Computed values

compound & space group & case & method & median mean free path of heat-carrying phonons [nm] & median v$_{g}$ of heat-carrying phonons [km/s] & median lifetime of heat-carrying phonons [ps] \\
\hline
Mg$_{5}$CoO$_{6}$ & C2/m & evaluated at temperature T = 600 K & r2SCAN+U & 27 & 5.3 & 4.5 \\
InZr$_{3}$F$_{15}$ & R-3c & evaluated at temperature T = 300 K & r²SCAN & 5.1 & 2.4 & 2.0 \\
Y$_{2}$ZnTiO$_{6}$ & R3 & evaluated at temperature T = 600 K & r²SCAN & 17 & 3.2 & 4.4 \\
InAl$_{2}$N$_{3}$ & Cc & evaluated at temperature T = 600 K & r²SCAN & 160 & 4.4 & 36 \\
ZrNI & R-3m & at 300 K & r2SCAN+rVV10 & 71 & 2.6 & 22 \\
Na$_{2}$[B(OH)$_{4}$]Cl & P4/nmm & evaluated at temperature T = 300 K & r²SCAN & 8.6 & 2.7 & 3.0 \\
Mg$_{2}$VSbO$_{6}$ & R3 & evaluated at temperature T = 300 K & r²SCAN & 55 & 4.1 & 12 \\
CuInGa4Te8 & P-42m & at 600 K & r2SCAN+rVV10 & 32 & 1.6 & 18 \\
In$_{3}$AlSb$_{4}$ & I-42m & evaluated at temperature T = 300 K & r2SCAN+rVV10 & 310 & 2.0 & 180 \\
SrVO3 & P21/m & at 300 K & r2SCAN+U & 31 & 3.0 & 8.7 \\
PtSnS$_{4}$ & C2/m & evaluated at temperature T = 300 K & r2SCAN+rVV10 & 130 & 3.1 & 34 \\
In$_{2}$SiO$_{5}$ & Pnnm & evaluated at temperature T = 300 K & r²SCAN & 62 & 2.7 & 18 \\
W & - & evaluated at temperature T = 600 K & r²SCAN & 87 & 2.3 & 27 \\
YMnGaO5 & Pbam & at 600 K & r2SCAN+U & 34 & 3.8 & 6.0 \\
hexagonal Li$_{3}$P & P6$_{3}$/mmc & evaluated at temperature T = 300 K & r²SCAN & 8.8 & 4.2 & 1.8 \\
Ba$_{3}$Si$_{4}$P$_{6}$ & P2$_{1}$/m & evaluated at temperature T = 600 K & r²SCAN & 3.5 & 2.3 & 2.1 \\